DFT results

Within GFN1-xTB (tight binding), C1 Si22 Sn1 in #38 is found to have an empirically predicted hardness HV of 7.200 GPa, a polycrystalline longitudinal elastic wave velocity vl of 7.873 km/s, a transverse acoustic velocity vT in polycrystalline form of 4.410 km/s and a Debye temperature derived from elastic moduli of 528.6 K.

As1 In4 N3 in #215 was studied in GGA-PBEsol, where its empirically predicted hardness HV equals 5.479 GPa, its polycrystalline longitudinal elastic wave velocity vl equals 4.812 km/s, its transverse acoustic velocity vT in polycrystalline form equals 2.350 km/s and its Debye temperature derived from elastic moduli equals 298.8 K.

Al5InSbAs4P in Cm was studied in GGA-PBEsol, where its empirically predicted hardness HV equals 5.283 GPa, its polycrystalline longitudinal elastic wave velocity vl equals 5.325 km/s, its transverse acoustic velocity vT in polycrystalline form equals 2.947 km/s and its Debye temperature derived from elastic moduli equals 338.3 K.

Within GFN1-xTB (tight binding), B4PN3 in Cm is found to have an empirically predicted hardness HV of 35.35 GPa, a polycrystalline longitudinal elastic wave velocity vl of 13.58 km/s, a transverse acoustic velocity vT in polycrystalline form of 8.489 km/s and a Debye temperature derived from elastic moduli of 1427 K.